DFT results

When the Au_Al defect in monoclinic Al7InN8 (space group Cm, No. 8) (atomically ordered alloy, substitution at the 4b Wyckoff site, 4 neighbouring N atoms, average site–N distance 1.90 Å) is calculated with DD-RSH-CAM (remark: a lower state may be missing), the emission FWHM at 300 K for electron capture in charge state 0 is 0.48 eV.